First-principles data

| crystal | case | theory | remark | result |
|---|---|---|---|---|
| reaction in which Br₂ in water oxidizes the indium–nitrogen bond of the InN model cluster In(OH)₂(H₂O)-NH₂ | 1 M etchant, +3 explicit H2O, multi-step oxidation | PBE0-D3(BJ)/SMD//B3LYP-D4 | this method missed its lab check; no saddle was found, so a constrained structure stands in for it; in ωB97M-V/SMD it lies below a neighboring minimum, so is no barrier from that side; includes the metal's uptake of water; the metal may hold too few waters | Gibbs free energy ΔG at 25 °C of the second transition state, in which the Br–Br bond breaks, referenced to infinitely separated reactants 12.9 kJ mol⁻¹ |
| NH₃-aided aqueous reaction of water with the SiGe model cluster Ge(SiH₃)(OH)₂-SiH₃ that breaks the Ge–Si bond | 1 M etchant, 3 more waters treated explicitly, associative channel | LC-ωPBE-D3(BJ)/SMD//B3LYP-D4 | this method missed its lab check; the vibrations don't confirm a saddle | ΔG‡(TS2) with respect to the separated reactants for Ge–Si bond scission at 25 °C 116.6 kJ mol⁻¹ |
| the aqueous oxidation of the Si-C bond of Si(OH)3-CH2SiH3 (a cluster model of SiC or SiCO) by HO2⁻ | 3 further explicit waters, etchant at 1 mol/L, multistep oxidation | ωB97M-V/C-PCM//B3LYP-D4 | this method missed its lab check; probably too high, as this functional overestimates saddles with a long O-O bond | Gibbs energy of the second transition state relative to the separated reactants (C-O forms, Si-C breaks, O-O breaks and H transfer, 25 °C) 102.8 kJ/mol |
| the aqueous cleavage of the Si-O bond of Si(OSi(OH)3)F2-OSi(OH)3 (a cluster model of SiO2) by HF | 3 further explicit waters, etchant at 1 mol/L, associative path | ωB97M-V/C-PCM//B3LYP-D4 | this method missed its lab check; in ωB97M-V/SMD it lies below a neighboring minimum, so is no barrier from that side | free energy of the hydrogen-transfer transition state TS2 with respect to the isolated reactants at 25 °C 29.4 kJ mol⁻¹ |
| aqueous cleavage of the Si-O bond of Si(OH)3-OAl(OH)3⁻ (a cluster model of a silicate of Al) by water (helped by H3PO4) | 1 M etchant, 3 more waters treated explicitly, associative channel | PBE0-D3(BJ)/SMD//B3LYP-D4 | this method missed its lab check; in ωB97M-V/SMD it lies below a neighboring minimum, so is no barrier from that side; includes the metal's uptake of water; the metal may hold too few waters; forms with a further bridge, which can be much lower, were left out | free energy of the hydrogen-transfer transition state TS2 with respect to the isolated reactants at 25 °C 45.1 kJ mol⁻¹ |
| aqueous cleavage of the Si-O bond of Si(OSi(OH)3)(OH)2-OSi(OH)3 (a cluster model of SiO2) by HF2⁻ | 1 M etchant, 3 more waters treated explicitly, associative channel | ωB97M-V/C-PCM//B3LYP-D4 | this method missed its lab check; in ωB97M-V/SMD it lies below a neighboring minimum, so is no barrier from that side | free energy of the hydrogen-transfer transition state TS2 with respect to the isolated reactants at 25 °C 15.5 kJ mol⁻¹ |
| aqueous reaction in which NH₃ breaks the Ge-Ge bond of the Ge model cluster GeH₂(GeH₃)-GeH₃ | microsolvated by 3 additional H2O, c(etchant) = 1 mol/L, direct path without an adduct | r2SCAN-D4/SMD//B3LYP-D4 | this method missed its lab check; no saddle was found, so a constrained structure stands in for it | ΔG‡(TS2) with respect to the separated reactants for Ge–O bond formation at 25 °C 147.7 kJ mol⁻¹ |
| Ga-As bond breaking by OH⁻(aq) in GaAs modeled as a Ga(OH)₂(H₂O)-AsH₂ cluster | 1 further explicit water, etchant at 1 mol/L, hydrolysis | LC-ωPBE-D3(BJ)/SMD//B3LYP-D4 | this method missed its lab check; in ωB97M-V/SMD it lies below a neighboring minimum, so is no barrier from that side; includes the metal's uptake of water; the metal may hold too few waters; with so few waters the separated reactants lie too high, so the etchant seems too reactive | free energy of the hydrogen-transfer transition state TS2 with respect to the isolated reactants at 25 °C 5.6 kJ mol⁻¹ |
| wet-etch step in which aqueous F⁻ breaks the Si-Ge bond of the SiGe cluster model SiH(SiH₃)₂-GeH₃ | 1 M etchant, 3 more waters treated explicitly, associative channel | PBE0-D3(BJ)/SMD//B3LYP-D4 | this method missed its lab check; no saddle was found, so a constrained structure stands in for it | ΔG‡(TS2) with respect to the separated reactants for Si–Ge bond scission at 25 °C 107.3 kJ mol⁻¹ |
| aqueous-phase Si–H scission of SiHF₂-H by the HF₂⁻ ion | 1 M etchant, 3 more waters treated explicitly, associative channel | ωB97M-V/C-PCM//B3LYP-D4 | this method missed its lab check; in ωB97M-V/SMD it lies below a neighboring minimum, so is no barrier from that side | relative Gibbs energy of TS2 (Si-F formation and H transfer, 25 °C, separated reactants = 0) 23.6 kJ mol⁻¹ |
| the aqueous cleavage of the Si-Ge bond of Si(GeH3)(OH)2-GeH3 (a cluster model of SiGe) by NH3 | 3 further explicit waters, etchant at 1 mol/L, associative path | PBE0-D3(BJ)/SMD//B3LYP-D4 | this method missed its lab check; in ωB97M-V/SMD it lies below a neighboring minimum, so is no barrier from that side; the vibrations don't confirm a saddle | ΔG‡(TS2) with respect to the separated reactants for Si–Ge bond scission at 25 °C 71.2 kJ mol⁻¹ |
| the aqueous cleavage of the Si-N bond of Si(CH2SiH3)(OH)2-NHSiH3 (a cluster model of SiCN) by water (helped by H3PO4) | 3 further explicit waters, etchant at 1 mol/L, associative path | PBE0-D3(BJ)/SMD//B3LYP-D4 | this method missed its lab check; in ωB97M-V/SMD it lies below a neighboring minimum, so is no barrier from that side | free energy of the hydrogen-transfer transition state TS2 with respect to the isolated reactants at 25 °C 25.0 kJ mol⁻¹ |
| the aqueous cleavage of the Zr-N bond of Zr(OH)3-NHZr(OH)3 (a cluster model of the oxidised surface of a nitride of Zr) by HCl | 3 further explicit waters, etchant at 1 mol/L, its parts already together, a path on which the metal first binds the new group | LC-ωPBE-D3(BJ)/SMD//B3LYP-D4 | this method missed its lab check; no saddle was found, so a constrained structure stands in for it; includes the metal's uptake of water; the metal may hold too few waters; forms with a further bridge, which can be much lower, were left out | ΔG‡(TS2) with respect to the separated reactants for Zr–N bond scission at 25 °C -120.0 kJ mol⁻¹ |
| wet-etch reaction in which aqueous HF cleaves the P-O bond of PO(OH)₂-OPO(OH)₂ (a molecular model of phosphosilicate glass) | 1 M etchant, 3 more waters treated explicitly, associative channel | PBE0-D3(BJ)/SMD//B3LYP-D4 | this method missed its lab check; in ωB97M-V/SMD it lies below a neighboring minimum, so is no barrier from that side | free energy of the hydrogen-transfer transition state TS2 with respect to the isolated reactants at 25 °C 26.3 kJ mol⁻¹ |
| reaction Ge(GeH₃)₂F-GeH₃ + HF₂⁻ (Ge-Ge cleavage, aqueous, Ge cluster model) | 1 M etchant, 3 more waters treated explicitly, associative channel | ωB97M-V/SMD//B3LYP-D4 | this method missed its lab check; in ωB97M-V/SMD it lies below a neighboring minimum, so is no barrier from that side | Gibbs energy of the second transition state relative to the separated reactants (Ge-F forms, Ge-Ge breaks and H transfer, 25 °C) 123.0 kJ/mol; ΔG(TS3, H transfer) vs. separated reactants at 25 °C 121.4 kJ mol⁻¹ |
| cleavage of the Ge–O bond in Ge(OH)₃-OH by aqueous HF | 1 M etchant, 3 more waters treated explicitly, associative channel | ωB97M-V/C-PCM//B3LYP-D4 | this method missed its lab check; in ωB97M-V/SMD it lies below a neighboring minimum, so is no barrier from that side | free energy of the hydrogen-transfer transition state TS2 with respect to the isolated reactants at 25 °C 7.2 kJ mol⁻¹ |